Q: What does r2SCAN give for Sn3SiO8 in P2/m?
A: The mean distance from Sn to its 6 nearest neighbours is 2.047 Å.

Q: What does r2SCAN give for Sn5HgSe6 in C2/m?
A: The mean distance from Sn to its 6 nearest neighbours is 2.983 Å.

Task: estimate the r2SCAN+D3(BJ) result for SnPtTa4Te12 in P-1.
Answer: mean distance from Sn to its 6 nearest neighbours 2.909 Å

Q: What does r2SCAN give for Sn3PbSe2Te2 in Fmm2?
A: The mean distance from Sn to its 6 nearest neighbours is 3.164 Å.

Q: What does HSE06 give for Zr2TiSnO8 in C222?
A: The mean distance from Sn to its 6 nearest neighbours is 2.062 Å.

Task: estimate the r2SCAN+rVV10 result for SnGe3Te4 in Amm2.
Answer: mean distance from Sn to its 6 nearest neighbours 3.057 Å

Q: What does r2SCAN+D3(BJ) give for Sn2GeSSe5 in Cm?
A: The mean distance from Sn to its 6 nearest neighbours is 2.678 Å and the mean distance from Ge to its 6 nearest neighbours is 2.555 Å.

Task: estimate the r2SCAN+D3(BJ) result for TiSn2S2SeTe3 in P1.
Answer: mean distance from Sn to its 6 nearest neighbours 2.807 Å

Task: estimate the r2SCAN result for Ge2SnSiO8 in P-1.
Answer: mean distance from Sn to its 6 nearest neighbours 2.027 Å

Q: What does r2SCAN give for Ti3Ni4Ge2SnSi in Imm2?
A: The mean distance from Sn to its 6 nearest neighbours is 2.468 Å.

Q: What does r2SCAN give for Sn2GeSiO8 in P2/m?
A: The mean distance from Sn to its 6 nearest neighbours is 2.037 Å.

Task: estimate the r2SCAN result for Co2Ni2InSnSb2 in Pmm2.
Answer: mean distance from Sn to its 6 nearest neighbours 2.572 Å

Task: estimate the r2SCAN result for Sn4PbSe5S in C2/m.
Answer: mean distance from Sn to its 6 nearest neighbours 2.904 Å and mean distance from Pb to its 6 nearest neighbours 2.996 Å

Q: What does r2SCAN+D3(BJ) give for Sn2PtS6 in C2/m?
A: The mean distance from Sn to its 6 nearest neighbours is 2.562 Å.

Q: What does r2SCAN give for V2SnPtS7Te in Cm?
A: The mean distance from Sn to its 6 nearest neighbours is 2.632 Å and the mean distance from V to its 6 nearest neighbours is 2.459 Å.

Task: estimate the r2SCAN result for Pb4ZnSnHg2Te8 in C2/m.
Answer: mean distance from Sn to its 6 nearest neighbours 3.118 Å and mean distance from Zn to its 6 nearest neighbours 2.995 Å

Q: What does r2SCAN give for ZrSnGeSiO8 in Pm?
A: The mean distance from Sn to its 6 nearest neighbours is 2.040 Å and the mean distance from Zr to its 6 nearest neighbours is 2.076 Å.